Simulation summary

Task: estimate the transition-state theory on optB88-vdW//r2SCAN+rVV10 result for the reaction Hf(NMe2)4 → C8H23HfN4* + H* (by C-H scission, on the surface's metal atoms; Hf(NMe2)4 = tetrakis(dimethylamido)hafnium) at a full inhibitor layer of aniline (bound by aniline → C6H6N* + ½ H2; 3.5 per nm²), less one molecule per cell, on W(110), with half a layer of O in threefold hollows (2×1) (1.70 nm² cell, gas at 10 Pa) (remark: not checked against measurements; a product has no bond to the surface, and might desorb; assumes that the H is carried off; with estimated vibrations).
Answer: log10(r_net / s⁻¹) per site at 150 °C, competing reactions neglected 1.6, log10(r_net / s⁻¹) per site at 250 °C, competing reactions neglected 0.0 and log10(r_net / s⁻¹) per site at 350 °C, competing reactions neglected -1.2

Task: estimate the transition-state theory on r2SCAN+rVV10 result for the reaction Mo(cht)(CO)3 → Mo(cht)(CO)2* + CO* (Mo(cht)(CO)3 = tricarbonyl(cycloheptatriene)molybdenum) at a full inhibitor layer of acetic acid (bound by AcOH → C2H3O* + O* + ½ H2; 3.9 per nm²) on bare molybdenum(110) (1.54 nm² cell, gas at 10 Pa) (remark: not checked against measurements; a spectator ligand has slipped on or left its metal; from a constrained structure, not a true saddle; the top may be a constrained point on the way into the layer; with estimated vibrations).
Answer: Arrhenius activation energy of the surface reaction starting from the adsorbed state at 250 °C 1.05 eV, log10 of the forward prefactor in s⁻¹ at 250 °C, with the adsorbed state as the initial state 9.7, log10 k_fwd (k_fwd in s⁻¹, adsorbed reactant) at 250 °C -0.4 and log10 of the forward turnover frequency in s⁻¹ at 250 °C, neglecting the reverse reaction -7.3

Q: What does transition-state theory on ωB97M-V//r2SCAN+rVV10 give for the reaction O-[C3H9Si]* + LaCp3 → O-La(C5H5)2* + [C3H9Si]C5H5 (LaCp3 = tris(cyclopentadienyl)lanthanum) at a full inhibitor layer of (dimethylamino)trimethylsilane (bound by SiMe3(NMe2) + H* → SiC3H9* + C2H7N; 2.8 per nm²) on amorphous SiO2 with 4.1 OH per 100 Å² of surface (1.45 nm² cell, gas at 10 Pa) (remark: not checked against measurements; a higher saddle may lie on the way; from a constrained structure, not a true saddle; one patch of a glass that a learned potential made; the slab has a lower form; the true top may be higher; with estimated vibrations)?
A: The log10(r_net / s⁻¹) per site at 150 °C, competing reactions neglected is -18.9, the log10(r_net / s⁻¹) per site at 250 °C, competing reactions neglected is -15.6 and the log10(r_net / s⁻¹) per site at 350 °C, competing reactions neglected is -13.3.

Task: estimate the optB88-vdW//r2SCAN+rVV10 result for trimethylgallium adsorbed on a full inhibitor layer of aniline (bound by aniline + OH* → C6H6N* + H2O; 4.2 per nm²), less one molecule per cell, on amorphous HfO2 with 6.7 OH per 100 Å² of surface (1.19 nm² cell) (remark: not checked against measurements; one patch of a glass that a learned potential made).
Answer: molecular ΔE_ads (negative for binding) -0.80 eV